First-principles data

indium zinc oxide (amorphous, 5 In per 1 Zn), In atom (bonded to 6 O; to 5 O without the defect; 3.78 Å from the defect) at an O vacancy (charge 0; the missing O was bonded to 3 In; nearest metals In at 1.5 Å, In at 1.9 Å, In at 2.7 Å, In at 2.8 Å and Zn at 2.9 Å) by HSE06 on r2SCAN geometries (remark: such values missed their lab check, which had only other elements; a learned potential made the glass) → ¹¹⁵In NQCC (C_Q) 116 MHz